Computed values

HSE run on VWC (space group P31m), cell parameters taken from TiWC finished: DOS within ~0.2 eV of EF = 0.389 states/eV per atom
GGA-PBEsol run on V₂AlC MAX phase, -1.5% (101̄0) biaxial strain finished: DOS within ~0.2 eV of EF = 0.536 states/eV per atom, energy relative to the unstrained structure = 6.895 meV per atom, direction-averaged in-plane stress σip (positive for tension) = -6.397 GPa
HSE run on HfZrMoRh (space group P4mm), pressurized to 6 GPa finished: DOS within ~0.2 eV of EF = 0.604 states/eV per atom, average Fermi velocity = 4.334 10⁵ m/s
r²SCAN run on MgZr₃Pt₂PdAl₂ (space group Amm2) finished: DOS within ~0.2 eV of EF = 0.462 states/eV per atom
HSE run on Au₅GeSb (space group P4/mmm) finished: DOS within ~0.2 eV of EF = 0.239 states/eV per atom
LDA run on MgSiN₂ (space group R3̄m), cell parameters taken from MgCN₂ finished: DOS within ~0.2 eV of EF = 0.053 states/eV per atom
SG4 run on CaCu₂Sn₂ (space group C2/m) finished: DOS within ~0.2 eV of EF = 0.362 states/eV per atom
GGA-PBEsol run on L12 NiPt₃ (space group Pm3̄m) finished: DOS within ~0.2 eV of EF = 1.579 states/eV per atom, average Fermi velocity = 2.970 10⁵ m/s, maximum spin magnetic moment on a single atom = 0.733 μ_B
GGA-PBEsol run on Co₃Ag₂Ru₃ (space group P3m1), cell parameters taken from Co₃Ag₂Cu₃ (remark: doubtful) finished: DOS within ~0.2 eV of EF = 1.002 states/eV per atom, spin polarization near the Fermi level = -12.87 %, maximum spin magnetic moment on a single atom = 1.433 μ_B
GGA-PBEsol run on TaAl (space group Cmcm) finished: DOS within ~0.2 eV of EF = 0.476 states/eV per atom, average Fermi velocity = 5.030 10⁵ m/s
optB88-vdW run on Ti₂W₇ (space group P3̄m1) finished: DOS within ~0.2 eV of EF = 0.740 states/eV per atom
PBEsol+SOC run on NbF₂Cl₂ (space group P2/c), pressurized to 4.5 GPa finished: DOS within ~0.2 eV of EF = 0.964 states/eV per atom